Calculated properties

formula & system & functional & remark & result \\
\hline
reaction Mo(CH2CHCH2)Cp(CO)* → MoCp(CO)* + CH2CHCH2* on Mo(321) & - & harmonic transition-state theory on rev-vdW-DF2 & this method missed its lab check on barriers & decadic logarithm of the forward rate coefficient in s⁻¹ at 200 °C 8.4; decadic logarithm of the forward rate coefficient in s⁻¹ at 300 °C 9.3; decadic logarithm of the forward rate coefficient in s⁻¹ at 400 °C 9.9; common logarithm of the rate constant of the back reaction in s⁻¹ per site, at 300 °C and unit coverages 3.4 \\
decomposition of chemisorbed or physisorbed Al(C₂H₅)₂F to surface-bound Al(C₂H₅)₂ and F on Al/Ir-terminated IrAl(110) & - & harmonic transition-state theory on r2SCAN+rVV10//rev-vdW-DF2 & the same calculation in rev-vdW-DF2 missed its lab check on barriers & decadic logarithm of the forward rate coefficient in s⁻¹ at 200 °C 0.3; decadic logarithm of the forward rate coefficient in s⁻¹ at 300 °C 2.8; decadic logarithm of the forward rate coefficient in s⁻¹ at 400 °C 4.6; common logarithm of the rate constant of the back reaction in s⁻¹ per site, at 300 °C and unit coverages 11.0; log10 γ at 300 °C, γ = reaction probability per gas-surface collision 0.0 \\
the reaction Ru(CH2CHCHCH2)(CO)2* → Ru(CH2CHCHCH2)(CO)* + CO* on Ru(0001) & - & harmonic transition-state theory on rev-vdW-DF2 & this method missed its lab check on barriers & decadic logarithm of the forward rate coefficient in s⁻¹ at 200 °C 8.6; decadic logarithm of the forward rate coefficient in s⁻¹ at 300 °C 9.4; decadic logarithm of the forward rate coefficient in s⁻¹ at 400 °C 9.9; common logarithm of the rate constant of the back reaction in s⁻¹ per site, at 300 °C and unit coverages 5.3 \\
SiHCH₃* → CH₃* + SiH* on Si-terminated RhSi(011) (MnP type, lattice parameters b < a < c) & - & harmonic transition-state theory on r2SCAN+rVV10//rev-vdW-DF2 & the same calculation in rev-vdW-DF2 missed its lab check on barriers & decadic logarithm of the forward rate coefficient in s⁻¹ at 200 °C 3.1; decadic logarithm of the forward rate coefficient in s⁻¹ at 300 °C 4.7; decadic logarithm of the forward rate coefficient in s⁻¹ at 400 °C 5.9; common logarithm of the rate constant of the back reaction in s⁻¹ per site, at 300 °C and unit coverages 4.4 \\
SiHI₃_ads → SiHI₂_ads + I_ads on silicon-terminated TiSi₂(111) with the C54 structure & - & harmonic transition-state theory on optB88-vdW//rev-vdW-DF2 & the same calculation in rev-vdW-DF2 missed its lab check on barriers & decadic logarithm of the forward rate coefficient in s⁻¹ at 200 °C 9.9; decadic logarithm of the forward rate coefficient in s⁻¹ at 300 °C 10.4; decadic logarithm of the forward rate coefficient in s⁻¹ at 400 °C 10.7; common logarithm of the rate constant of the back reaction in s⁻¹ per site, at 300 °C and unit coverages 1.0; log10 γ at 300 °C, γ = reaction probability per gas-surface collision -0.8 \\
the reaction MoCl* → Mo* + Cl* on Si-terminated Mo3Si(110) & - & harmonic transition-state theory on optB88-vdW//rev-vdW-DF2 & the same calculation in rev-vdW-DF2 missed its lab check on barriers & decadic logarithm of the forward rate coefficient in s⁻¹ at 200 °C 1.8; decadic logarithm of the forward rate coefficient in s⁻¹ at 300 °C 3.6; decadic logarithm of the forward rate coefficient in s⁻¹ at 400 °C 4.9; common logarithm of the rate constant of the back reaction in s⁻¹ per site, at 300 °C and unit coverages 12.1 \\
the reaction Ir(acac)2* + O* → Ir(acac)* + CH3C(O)2CHC(CH3)O* on Ir(211) & acac: acetylacetonate & harmonic transition-state theory on RPBE//rev-vdW-DF2 & the barrier may be far too high, as the path may not begin at the reactant's lowest pose & log10 of the site-normalized forward rate constant in s⁻¹ at unit coverages, 200 °C -15.0; log10 of the site-normalized forward rate constant in s⁻¹ at unit coverages, 300 °C -10.2; log10 of the site-normalized forward rate constant in s⁻¹ at unit coverages, 400 °C -6.8; common logarithm of the rate constant of the back reaction in s⁻¹ per site, at 300 °C and unit coverages -3.6 \\
the reaction C2H6* → 2 CH3* on Ru/Si-terminated CsCl-type RuSi(110) & - & harmonic transition-state theory on rev-vdW-DF2 & this method missed its lab check on barriers & decadic logarithm of the forward rate coefficient in s⁻¹ at 200 °C -15.1; decadic logarithm of the forward rate coefficient in s⁻¹ at 300 °C -10.5; decadic logarithm of the forward rate coefficient in s⁻¹ at 400 °C -7.3; common logarithm of the rate constant of the back reaction in s⁻¹ per site, at 300 °C and unit coverages -4.4; log10 γ at 300 °C, γ = reaction probability per gas-surface collision -22.7 \\